Simulation summary

r2SCAN predicts that Ga6Co5Ba (space group P6/mmm, No. 191) has a density of 7.14 g/cm³, an energy above competing phases of 214 meV/atom, a cohesive energy of 3.62 eV/atom and a states at Fermi level of 0.47 per eV per atom.

r2SCAN+rVV10 gives PtBrCl (space group P2_1, No. 4) a density of 7.21 g/cm³ and a cohesive energy of 3.39 eV/atom.